{"formula": "La6SbO12", "sg": "R-3, rhombohedral", "xc": "r²SCAN", "⟨ωph⟩ [1/cm]": 264, "equivalent Debye temperature for the first phonon frequency moment [K]": 507, "widest gap in the phonon density of states [1/cm]": 26, "ZPE [meV per atom]": 49.1, "specific heat at constant volume at 298 K [kJ/(kg K)]": 0.353}
{"formula": "C6H16Cl2N2", "sg": "P2_1/c, monoclinic", "xc": "r2SCAN+rVV10", "centroid of the C-projected phonon DOS [1/cm]": 851, "centroid of the H-projected phonon DOS [1/cm]": 1718, "centroid of the N-projected phonon DOS [1/cm]": 716, "centroid of the Cl-projected phonon DOS [1/cm]": 120}
{"formula": "SrSeO4", "sg": "P21/c", "xc": "r²SCAN", "centroid of the Sr-projected phonon DOS [1/cm]": 126, "centroid of the Se-projected phonon DOS [1/cm]": 340, "centroid of the O-projected phonon DOS [1/cm]": 439}
{"formula": "CsAuC2", "sg": "P4/mmm, tetragonal", "xc": "r²SCAN", "centroid of the Cs-projected phonon DOS [1/cm]": 47, "centroid of the Au-projected phonon DOS [1/cm]": 90, "centroid of the C-projected phonon DOS [1/cm]": 655}
{"formula": "CrV4S8", "sg": "P6_3/mmc, hexagonal", "xc": "r²SCAN", "centroid of the Cr-projected phonon DOS [1/cm]": 225, "centroid of the V-projected phonon DOS [1/cm]": 275, "centroid of the S-projected phonon DOS [1/cm]": 294}
{"formula": "AgGaGeS4", "sg": "I-4, tetragonal", "xc": "r²SCAN", "centroid of the Ag-projected phonon DOS [1/cm]": 72, "centroid of the Ga-projected phonon DOS [1/cm]": 179, "centroid of the Ge-projected phonon DOS [1/cm]": 207, "centroid of the S-projected phonon DOS [1/cm]": 258}
{"formula": "LaY(AsO4)2", "sg": "I-4", "xc": "r²SCAN", "centroid of the La-projected phonon DOS [1/cm]": 146, "centroid of the Y-projected phonon DOS [1/cm]": 168, "centroid of the As-projected phonon DOS [1/cm]": 331, "centroid of the O-projected phonon DOS [1/cm]": 459}
{"formula": "YInSeS", "sg": "R3m, rhombohedral", "xc": "r2SCAN+rVV10", "centroid of the Y-projected phonon DOS [1/cm]": 141, "centroid of the In-projected phonon DOS [1/cm]": 52, "centroid of the Se-projected phonon DOS [1/cm]": 124, "centroid of the S-projected phonon DOS [1/cm]": 213}
{"formula": "CuBe2GaTe4", "sg": "I-42m, tetragonal", "xc": "r2SCAN+rVV10", "centroid of the Cu-projected phonon DOS [1/cm]": 139, "centroid of the Be-projected phonon DOS [1/cm]": 415, "centroid of the Ga-projected phonon DOS [1/cm]": 172, "centroid of the Te-projected phonon DOS [1/cm]": 121}
{"formula": "RbSeH", "sg": "P2_1/m, monoclinic", "xc": "r2SCAN+rVV10", "centroid of the Rb-projected phonon DOS [1/cm]": 69, "centroid of the H-projected phonon DOS [1/cm]": 990, "centroid of the Se-projected phonon DOS [1/cm]": 80}
{"formula": "Fe2Co3", "sg": "I4/mmm", "xc": "r²SCAN", "centroid of the Fe-projected phonon DOS [1/cm]": 237, "centroid of the Co-projected phonon DOS [1/cm]": 225}
{"formula": "BeSnP2", "sg": "I-42d", "xc": "r²SCAN", "centroid of the Be-projected phonon DOS [1/cm]": 481, "centroid of the Sn-projected phonon DOS [1/cm]": 143, "centroid of the P-projected phonon DOS [1/cm]": 299}